Computed values

| Crystal | Symmetry | System | Functional | Result |
|---|---|---|---|---|
| TiSiC2 | No. 156 | +3.6% biaxial strain in the (0001) plane, other dimensions held | PET-OMAD-S+D3(BJ) (machine-learned potential) | elastic strain energy 37.58 meV per atom; half-trace of the in-plane stress tensor (compression negative) 13.63 GPa |
| ZnMn2Te4 | Fd-3m | - | PET-OMat-S (machine-learned potential) | average volume per atom 27.2 Å^3/atom |